At the r2SCAN+rVV10 level, orthorhombic Ta3N5 (001) with an orthorhombic V2MoO8 (010) overlayer shows a work of separation of 1.41 J m⁻², a shortest nearest-neighbor distance across the interface of 1.98 Å and a potential step due to the interface dipole of 1.96 eV.

At the r2SCAN+rVV10 level, BaCdPF (P4/nmm) shows a bulk modulus K of 56 GPa.

According to DFT-r2SCAN, a LaSi2/InAlP2 (110) stack has a specific interface energy γi of 0.0597 J m⁻².

At the r2SCAN+rVV10 level, P63/mmc LiO(11-20) on F-43m ZnTe(110) shows a work of separation of 0.522 J m⁻², a shortest nearest-neighbor distance across the interface of 2.05 Å and a potential step due to the interface dipole of -1.73 eV.

At the r2SCAN+rVV10 with HSE06 band edges level, Pnma Sb2Se3(100) on I-42d CaGeN2(001) shows a hole barrier from Sb2Se3 into CaGeN2 of 0.526 eV and an electron barrier from CaGeN2 into Sb2Se3 of -2.14 eV.

At the r2SCAN+rVV10 with HSE06 band edges level, a rhombohedral KLaO2 (10-14)/cubic ZrO2 (110) stack, coincidence cell 2 shows a hole barrier from KLaO2 into ZrO2 of -0.422 eV and an electron barrier from ZrO2 into KLaO2 of -0.288 eV.

At the r2SCAN+rVV10 level, Pd (111) on top of SrO (001) (remark: this method failed a lab check: a work of adhesion's change between two substrates) shows a work of separation of 1.13 J m⁻², a metal–substrate work of adhesion Wa (not exceeding 2σ_metal) of 1.13 J m⁻² and a contact angle of 114 degrees.

At the r2SCAN+rVV10 level, cubic ScAl3 (111) with an orthorhombic TiGe2 (001) overlayer, coincidence cell 2 shows a work of separation of 2.69 J m⁻², a shortest nearest-neighbor distance across the interface of 2.68 Å and a contact potential difference V_CPD of -0.0962 eV.

At the r2SCAN+rVV10 level, Fm-3m VN(100) on Fm-3m Cs2PbCl6(100) (remark: this method failed a lab check: work of separation) shows a work of separation of 0.379 J m⁻².

At the r2SCAN+rVV10 level, orthorhombic FeP2 (010) with an orthorhombic Nb3B4 (001) overlayer (remark: this method failed a lab check: work of separation) shows a work of separation of 3.52 J m⁻².

At the r2SCAN+rVV10 level, cubic Ca3BiN (100) with a tetragonal Ca2ZnN2 (001) overlayer shows a work of separation of 0.992 J m⁻², a shortest nearest-neighbor distance across the interface of 2.31 Å and a potential step due to the interface dipole of -0.905 eV.

According to DFT-r2SCAN, Ca2LaAu3 (P21/m) has a bulk modulus K of 56 GPa.

At the HSE06 with r2SCAN's spin-orbit shift level, ZrNBr on HfS2 shows a theoretical band gap Eg of HfS2 of 2.01 eV and a theoretical band gap Eg of ZrNBr of 2.58 eV.

According to r2SCAN+rVV10 with HSE06 band edges, a monoclinic PbTi3O7 (100)/tetragonal CuGaSe2 (110) stack has a hole barrier from PbTi3O7 into CuGaSe2 of -1.27 eV and an electron barrier from CuGaSe2 into PbTi3O7 of 0.654 eV.

According to HSE06 with spin–orbit coupling, Al0.9375Ga0.0625As0.3125Sb0.6875/In0.0625Al0.9375As0.0625Sb0.9375 on GaSb(001) has an electron barrier from Al0.9375Ga0.0625As0.3125Sb0.6875 into In0.0625Al0.9375As0.0625Sb0.9375 of 0.168 eV, a hole barrier from Al0.9375Ga0.0625As0.3125Sb0.6875 into In0.0625Al0.9375As0.0625Sb0.9375 of -0.0945 eV, a theoretical band gap Eg of Al0.9375Ga0.0625As0.3125Sb0.6875 of 1.36 eV and a theoretical band gap Eg of In0.0625Al0.9375As0.0625Sb0.9375 of 1.43 eV.

At the r2SCAN+rVV10 level, Pm-3m Sc3InN(100) on I4/mmm Ba2HfS4(001) (remark: this method failed a lab check: work of separation) shows a work of separation of 1.19 J m⁻².